Calculated properties

Compound, Space group, Functional, Remark, Formation energy from the elements [eV per atom]
YNi4B, #191, GGA-PBE, doubtful: it includes the strain energy of another functional's geometry, -0.5